Simulation summary

According to DFT-r2SCAN, Hf3Au4Si2 (space group P-62m) has an absorption cross section per particle volume (C$_{abs}$/V) for a small sphere immersed in water, 400 to 700 nm of 10 μm²/μm³ and an absorption cross section per particle volume (C$_{abs}$/V) for a small sphere immersed in water, 700 to 1350 nm of 4.3 μm²/μm³.